- cubic barium sulfide (100)/monoclinic ditellurium pentoxide (001) interface: r2SCAN+rVV10 ideal work of separation (W_sep) 0.71 J/m2, shortest nearest-neighbour distance across the interface 2.53 Å, dipole-induced potential shift at the interface -1.33 eV
- orthorhombic Ba3P4(110)/rock-salt magnesium oxide (100) interface: r2SCAN+rVV10 ideal work of separation (W_sep) 0.45 J/m2, shortest nearest-neighbour distance across the interface 2.73 Å, dipole-induced potential shift at the interface 0.10 eV
- fluorite-type radium fluoride (111)/tetragonal calcium peroxide (001) interface: r2SCAN+rVV10 ideal work of separation (W_sep) 0.49 J/m2, shortest nearest-neighbour distance across the interface 2.23 Å, dipole-induced potential shift at the interface 0.32 eV
- cubic zirconium carbide (100)/orthorhombic InGaN2(010) [wurtzite (10-10)] interface: r2SCAN+rVV10 (remark: this method failed a lab check: work of separation) ideal work of separation (W_sep) 1.57 J/m2
- bilayer Ga2SeS: r2SCAN+rVV10 (remark: this method failed a lab check: work of separation) work of adhesion (W_ad) 0.245 J/m2
- orthorhombic Zr3AlN(001)/tetragonal scandium phosphate (100) interface: r2SCAN+rVV10 (remark: this method failed a lab check: work of separation) ideal work of separation (W_sep) 1.57 J/m2
- trigonal germanium dioxide (10-10)/trigonal SrMg2Sb2(10-11) interface: r2SCAN+rVV10 ideal work of separation (W_sep) 1.71 J/m2, shortest nearest-neighbour distance across the interface 1.89 Å, dipole-induced potential shift at the interface 3.08 eV
- cubic YZn(110)/tetragonal CdZnTe2(112) [zincblende (110)] interface: r2SCAN+rVV10 (remark: this method failed a lab check: work of separation) ideal work of separation (W_sep) 1.55 J/m2